Computed values

| formula | space group | system | functional | result |
|---|---|---|---|---|
| CuLa3O5 | Fmm2 | ISPIN = 1 | DFT-r2SCAN | density 6.03 g/cm³; cohesive energy 6.44 eV/atom |
| AlCo2LaO5 | P1 | - | r²SCAN+U | density 6.02 g/cm³; energy above competing phases 76 meV/atom |